With PBEsol, we obtain for InBPAs (Pm) a mean B-site bond distance (CN = 4) of 2.116 Å.